Ba2GaSbAs (space group P2_1/m) by r2SCAN+rVV10 → plasma energy ħω_p 2.29 eV, r.m.s. Fermi speed 4.23 ×10⁵ m/s, ρλ 41.4 ×10⁻¹⁶ Ω m², plasma frequency along the direction where it is lowest 0.69 eV, largest intraband plasma frequency 3.67 eV, ρλ along the most favorable axis 16.5 ×10⁻¹⁶ Ω m²
Na4Ga3Ge3O12I (space group P-43n) by r²SCAN → mean Bader atomic volume of sodium 9.5 Å3, mean Bader atomic volume of gallium 9.2 Å3, mean Bader atomic volume of germanium 8.2 Å3, mean Bader atomic volume of oxygen 19.3 Å3, mean Bader atomic volume of iodine 68.4 Å3